DFT results

Task: estimate the DD-PBE0 on HSE06 geometries result for the Ba-Ta pair (Ba_Hf–Ta_Hf) in monoclinic HfO2 (P2_1/c, monoclinic) (charge 0, spin 1/2, about C1 symmetry, nucleus: Ba with 8 O at 2.41 to 3.28 Å, part of the defect, 4.42 Å from the atom with the most spin) (remark: this charge is never the stable one; the isotropic part lacks core polarization).
Answer: isotropic ¹³⁷Ba hyperfine coupling a 86.0 MHz and anisotropic ¹³⁷Ba hyperfine parameter b (A∥ = a + 2b) 28.2 MHz